Calculated properties

| formula | symmetry | theory | result |
|---|---|---|---|
| MgIr3Al2 | Cmmm | r²SCAN | mean atomic volume 14 Å3/atom |
| ScAlB₄ | #191 | r²SCAN | formation energy per atom -0.5 eV/atom |
| TiTa4W | P4/mmm | r2SCAN+rVV10 | theoretical Eg 0.0 eV |
| Ti₅Si₃B | #193 | r²SCAN | D_calc 4.42 g cm⁻³; ΔE vs. competing phases 33 meV atom⁻¹; energy of cohesion 5.67 eV/atom; density of states at the Fermi energy 0.70 per eV per atom |